[HSE06] alpha-MoMnO4 (remark: not the ground state): calculated widest gap near the Fermi level = 3.077 eV, calculated gap between filled and empty levels = 3.077 eV, largest spin moment on one atom = 4.556 μB
[PET-OMAD-S (machine-learned potential)] Au4Cu2LiZn2 (C2/m): shear modulus (Hill average) = 32.79 GPa, Young's modulus (Hill average) = 90.56 GPa, highest zone-centre vibration of the computed cell = 414.2 cm⁻¹, energy of mixing from Au4Cu2Zn3 and Au4Cu2Li3 in the C2/m structure = -11.72 meV/atom, Poisson's ratio (Hill average) = 0.381, longitudinal speed of sound in a polycrystal = 3.561 km/s
[MGGAC] VTi2CN2 (I4mm), O on the C site (O_{C}), 1 in 5: density of states within about 0.4 eV of the Fermi level = 0.400 states/eV per atom, spin polarisation near the Fermi level = 22.17 %, net spin moment of the cell = 7.559 μB, largest spin moment on one atom = 1.704 μB
[PET-OMat-S (machine-learned potential)] Co4Fe4Pd3PtNi4 (C2/m): shear modulus (Hill average) = 85.13 GPa, Young's modulus (Hill average) = 218.5 GPa, highest zone-centre vibration of the computed cell = 276.8 cm⁻¹, energy of mixing from CoFePdNi and CoFePtNi in the P2/m structure = -0.280 meV/atom, Poisson's ratio (Hill average) = 0.283, longitudinal speed of sound in a polycrystal = 5.278 km/s
[optB86b-vdW] TiSnS2Se2 (P3m1), P substituting for Se (site 3 of 4), 1 in 16 (remark: doubtful: the moment doesn't fit the electron count, so bands are partly filled on this k-mesh): calculated gap between filled and empty levels = 0.000 eV
[TM] Ir3Ru (P63/mmc), Ni on the Ir site (NiIr), 1 in 18: density of states within about 0.4 eV of the Fermi level = 1.125 states/eV per atom
[PET-OMat-S (machine-learned potential)] AlVO3 (P21/m), (100) surface plane, 14.7 Å film (remark: not the ground state): surface energy = 1.4 J/m2
[PBEsol] CrRb2H5 (P4/mmm), Ni on the Cr site (NiCr), 1 in 4 (remark: not the ground state): net spin moment of the cell = 10 μB, largest spin moment on one atom = 2.434 μB
[HISS] BaLaTi2O5 (P4/mmm), Hf substituting for Ba, 1 in 4: density of states within about 0.4 eV of the Fermi level = 0.291 states/eV per atom
[HSE06] minium (Pb3O4) (remark: doubtful: it includes the strain energy of another functional's geometry): energy of formation = -1.0 eV/atom; vs observed: formation enthalpy -734.7 kJ/mol (tetragonal, 298 K)
[DD-r2SCANH] MgHgSi2P4 (I-4), Cd substituting for Hg, 1 in 5: calculated widest gap near the Fermi level = 2.279 eV, calculated gap between filled and empty levels = 2.279 eV
[rev-vdW-DF2] Ni3PdGeSi (P3m1): density of states within about 0.4 eV of the Fermi level = 0.508 states/eV per atom
[PBEsol] B3NPAs (Cm), (010) surface, 8.9 Å film: electron affinity = 4.4 eV
[r2SCAN+D3(BJ)] NbMoS2Se2 (Imm2), N substituting for S (next to 3 Nb), 1 in 8: lattice constant a = 3.311 Å, lattice constant b = 25.27 Å, lattice constant c = 5.702 Å, mean distance from the doped site to its 3 nearest neighbours = 2.007 Å, change in volume per atom = -0.711 %
[HSE06] GaVO2, film, in (11-20) orientation,, about 8 Å thick (on the ordered crystal's own axes), with In for the outermost Ga (remark: doubtful: this k-mesh is coarse for a metal): work function = 3.8 eV
[PBEsol] ZnAg2AsS4 (I-4), neutral Ag monovacancy (VAg) (site 1 of 2), 32-atom cell, from the pure elements: defect formation energy = 0.3 eV